Simulation summary

K3NaRu2O8 (C2/c) / r²SCAN / magnitude of CQ(Ru): 25.1 MHz / position of the highest-frequency peak in the ruthenium NQR spectrum: 6.79 MHz
TiVGa (P4/nmm, #129) / r²SCAN / magnitude of CQ(V): 2.10 MHz / position of the highest-frequency peak in the vanadium NQR spectrum: 0.449 MHz / electric field gradient (EFG) Vzz at gallium nuclei: -4.01 ×10²¹ V/m² / asymmetry parameter of the electric field gradient at Ga: 0.00 / magnitude of CQ(Ga): 16.6 MHz / position of the highest-frequency peak in the gallium NQR spectrum: 8.30 MHz
NaSr2InI6 (R3, #146) / r²SCAN+rVV10 / magnitude of CQ(In): 19.9 MHz / position of the highest-frequency peak in the indium NQR spectrum: 3.32 MHz
SrTiN2 (P4/nmm, #129) / r²SCAN / magnitude of CQ(Ti): 3.66 MHz / position of the highest-frequency peak in the titanium NQR spectrum: 0.784 MHz
Na2TiGeO5 (P4/nmm) / r²SCAN / magnitude of CQ(Ti): 7.97 MHz / position of the highest-frequency peak in the titanium NQR spectrum: 1.71 MHz / electric field gradient (EFG) Vzz at germanium nuclei: 2.17 ×10²¹ V/m² / asymmetry parameter of the electric field gradient at Ge: 0.00 / magnitude of CQ(Ge): 10.3 MHz / position of the highest-frequency peak in the germanium NQR spectrum: 1.72 MHz
Hf2NbPd (P4/mmm, #123) / r²SCAN / magnitude of CQ(Nb): 77.3 MHz / position of the highest-frequency peak in the niobium NQR spectrum: 12.9 MHz / electric field gradient (EFG) Vzz at palladium nuclei: -10.1 ×10²¹ V/m² / asymmetry parameter of the electric field gradient at Pd: 0.00 / magnitude of CQ(Pd): 162 MHz / position of the highest-frequency peak in the palladium NQR spectrum: 48.5 MHz
La2Pd2Pt (Immm, #71) / r²SCAN / magnitude of CQ(Pd): 294 MHz / position of the highest-frequency peak in the palladium NQR spectrum: 87.8 MHz
CuGe2Se4 (P-42m, #111) / r²SCAN+rVV10 / magnitude of CQ(Ge): 3.93 MHz / position of the highest-frequency peak in the germanium NQR spectrum: 0.655 MHz / electric field gradient (EFG) Vzz at selenium nuclei: -31.9 ×10²¹ V/m² / asymmetry parameter of the electric field gradient at Se: 0.82
Ca2Ni3CuSi4 (P-4m2, #115) / r²SCAN / magnitude of CQ(Cu): 7.14 MHz / position of the highest-frequency peak in the copper NQR spectrum: 3.57 MHz
KBr2F11 (I4/mcm, #140) / r²SCAN / magnitude of CQ(Br): 93.6 MHz / position of the highest-frequency peak in the bromine NQR spectrum: 46.8 MHz
VGaSn (Pnma, #62) / r²SCAN / magnitude of CQ(Ga): 49.4 MHz / position of the highest-frequency peak in the gallium NQR spectrum: 26.1 MHz / electric field gradient (EFG) Vzz at tin nuclei: -23.4 ×10²¹ V/m² / asymmetry parameter of the electric field gradient at Sn: 0.45
Ca5In2As (I4/mcm, #140) / r²SCAN / magnitude of CQ(As): 10.8 MHz / position of the highest-frequency peak in the arsenic NQR spectrum: 5.42 MHz
CaNiRuGa2 (I-4m2, #119) / r²SCAN / magnitude of CQ(Ni): 5.53 MHz / position of the highest-frequency peak in the nickel NQR spectrum: 2.76 MHz / electric field gradient (EFG) Vzz at ruthenium nuclei: 5.05 ×10²¹ V/m² / asymmetry parameter of the electric field gradient at Ru: 0.00 / magnitude of CQ(Ru): 56.1 MHz / position of the highest-frequency peak in the ruthenium NQR spectrum: 16.8 MHz
double perovskite Sr2MgMoO6 (I4/m, #87) / r²SCAN / magnitude of CQ(Mg): 0.440 MHz / position of the highest-frequency peak in the magnesium NQR spectrum: 0.132 MHz / electric field gradient (EFG) Vzz at molybdenum nuclei: 1.00 ×10²¹ V/m² / asymmetry parameter of the electric field gradient at Mo: 0.00 / magnitude of CQ(Mo): 0.531 MHz / position of the highest-frequency peak in the molybdenum NQR spectrum: 0.159 MHz
Sr2CaSnN (P4/mmm, #123) / r²SCAN+rVV10 / magnitude of CQ(Ca): 10.5 MHz / position of the highest-frequency peak in the calcium NQR spectrum: 2.24 MHz / electric field gradient (EFG) Vzz at tin nuclei: 13.6 ×10²¹ V/m² / asymmetry parameter of the electric field gradient at Sn: 0.00 / electric field gradient (EFG) Vzz at nitrogen nuclei: -0.86 ×10²¹ V/m² / asymmetry parameter of the electric field gradient at N: 0.00
wurtzite MnO (P63mc, #186) / r²SCAN+U / magnitude of CQ(O): 0.166 MHz / position of the highest-frequency peak in the oxygen NQR spectrum: 0.050 MHz
Ca2La2Zn3 (R-3m, #166) / r²SCAN / magnitude of CQ(La): 27.9 MHz / position of the highest-frequency peak in the lanthanum NQR spectrum: 5.99 MHz
CsLaSiSe4 (P21) / r²SCAN+rVV10 / magnitude of CQ(La): 34.8 MHz / position of the highest-frequency peak in the lanthanum NQR spectrum: 7.25 MHz / electric field gradient (EFG) Vzz at silicon nuclei: -0.98 ×10²¹ V/m² / asymmetry parameter of the electric field gradient at Si: 0.39
ordered Ba0.5Sr0.5CuGe (P-3m1, #164) / r²SCAN / magnitude of CQ(Sr): 25.5 MHz / position of the highest-frequency peak in the strontium NQR spectrum: 4.26 MHz / electric field gradient (EFG) Vzz at copper nuclei: 3.69 ×10²¹ V/m² / asymmetry parameter of the electric field gradient at Cu: 0.00 / magnitude of CQ(Cu): 19.6 MHz / position of the highest-frequency peak in the copper NQR spectrum: 9.81 MHz
HfMn2B2 (I4/mmm, #139) / r²SCAN / magnitude of CQ(Mn): 32.0 MHz / position of the highest-frequency peak in the manganese NQR spectrum: 9.59 MHz / electric field gradient (EFG) Vzz at boron nuclei: -0.11 ×10²¹ V/m² / asymmetry parameter of the electric field gradient at B: 0.00 / magnitude of CQ(B): 0.108 MHz / position of the highest-frequency peak in the boron NQR spectrum: 0.054 MHz
MnAsO2 (P-1) / r²SCAN+U / magnitude of CQ(As): 180 MHz / position of the highest-frequency peak in the arsenic NQR spectrum: 89.9 MHz / electric field gradient (EFG) Vzz at oxygen nuclei: 4.37 ×10²¹ V/m² / asymmetry parameter of the electric field gradient at O: 0.75 / magnitude of CQ(O): 2.70 MHz / position of the highest-frequency peak in the oxygen NQR spectrum: 0.746 MHz
Ti10In3Sb3 (P-62m, #189) / r²SCAN / magnitude of CQ(Sb): 142 MHz / position of the highest-frequency peak in the antimony NQR spectrum: 38.5 MHz
Nb3SI4Br3 (P3m1, #156) / r²SCAN+rVV10 / magnitude of CQ(S): 4.69 MHz / position of the highest-frequency peak in the sulfur NQR spectrum: 2.35 MHz / electric field gradient (EFG) Vzz at bromine nuclei: -13.1 ×10²¹ V/m² / asymmetry parameter of the electric field gradient at Br: 0.49 / magnitude of CQ(Br): 97.5 MHz / position of the highest-frequency peak in the bromine NQR spectrum: 50.7 MHz
Ba2CaTaO6 (C2/m, #12) / r²SCAN / magnitude of CQ(Ca): 0.394 MHz / position of the highest-frequency peak in the calcium NQR spectrum: 0.083 MHz / electric field gradient (EFG) Vzz at tantalum nuclei: -1.37 ×10²¹ V/m² / asymmetry parameter of the electric field gradient at Ta: 0.40 / magnitude of CQ(Ta): 105 MHz / position of the highest-frequency peak in the tantalum NQR spectrum: 22.1 MHz
Na4RuH6 (R-3c, #167) / r²SCAN / magnitude of CQ(H): 0.058 MHz / position of the highest-frequency peak in the hydrogen NQR spectrum: 0.044 MHz
C9H9NO2S (P-1, #2) / r²SCAN+rVV10 / magnitude of CQ(S): 2.95 MHz / position of the highest-frequency peak in the sulfur NQR spectrum: 1.51 MHz
NbCo2Cu (P4/mmm) / r²SCAN / magnitude of CQ(Co): 27.5 MHz / position of the highest-frequency peak in the cobalt NQR spectrum: 5.89 MHz / electric field gradient (EFG) Vzz at copper nuclei: -0.02 ×10²¹ V/m²
Bi2InCrO6 (P21/c, #14) / r²SCAN+U / magnitude of CQ(In): 49.2 MHz / position of the highest-frequency peak in the indium NQR spectrum: 7.66 MHz / electric field gradient (EFG) Vzz at chromium nuclei: 0.64 ×10²¹ V/m² / asymmetry parameter of the electric field gradient at Cr: 0.59 / magnitude of CQ(Cr): 2.34 MHz / position of the highest-frequency peak in the chromium NQR spectrum: 1.23 MHz
Mn(OH)Br (P63mc, #186) / r²SCAN+U+rVV10 / magnitude of CQ(O): 5.95 MHz / position of the highest-frequency peak in the oxygen NQR spectrum: 1.79 MHz / electric field gradient (EFG) Vzz at hydrogen nuclei: 4.07 ×10²¹ V/m² / asymmetry parameter of the electric field gradient at H: 0.00 / magnitude of CQ(H): 0.281 MHz / position of the highest-frequency peak in the hydrogen NQR spectrum: 0.211 MHz
Ti2TaSe6 (P-31m, #162) / r²SCAN+rVV10 / magnitude of CQ(Ta): 1027 MHz / position of the highest-frequency peak in the tantalum NQR spectrum: 220 MHz / electric field gradient (EFG) Vzz at selenium nuclei: -2.95 ×10²¹ V/m² / asymmetry parameter of the electric field gradient at Se: 0.56
TiVSb (I4/mmm, #139) / r²SCAN / magnitude of CQ(V): 4.35 MHz / position of the highest-frequency peak in the vanadium NQR spectrum: 0.931 MHz / electric field gradient (EFG) Vzz at antimony nuclei: -1.56 ×10²¹ V/m² / asymmetry parameter of the electric field gradient at Sb: 0.00 / magnitude of CQ(Sb): 20.5 MHz / position of the highest-frequency peak in the antimony NQR spectrum: 6.16 MHz
CsKGeSe2S (C2/m) / r²SCAN+rVV10 / magnitude of CQ(K): 0.996 MHz / position of the highest-frequency peak in the potassium NQR spectrum: 0.516 MHz / electric field gradient (EFG) Vzz at germanium nuclei: -7.99 ×10²¹ V/m² / asymmetry parameter of the electric field gradient at Ge: 0.84 / magnitude of CQ(Ge): 37.9 MHz / position of the highest-frequency peak in the germanium NQR spectrum: 5.94 MHz